Computed values

When neutral V_Ca in CaCo₂SiGe (I4mm) (supercell of 25 atoms) is calculated with HSE06, the mean density of states in a window of roughly ±0.4 eV centred on EF is 0.299 states/eV per atom.

We ran HSE06 on TlSe-type InGaTe₂ and found that its theoretical largest energy gap near the Fermi level is 0.200 eV and its theoretical energy gap between occupied and unoccupied states is 0.200 eV.